First-principles data

Q: What does DFT (r2SCAN) give for vanadium replacing Al in ordered AlSb₀.₁₂₅As₀.₈₇₅ [F4̄3m] (site 16e of an ordered alloy, neighbours 3×As and 1×Sb, ⟨d⟩ = 2.49 Å)?
A: The Bader charge on V for defect charge state q = +1 is 1.21 e and the Bader charge on V for defect charge state q = 0 is 1.18 e.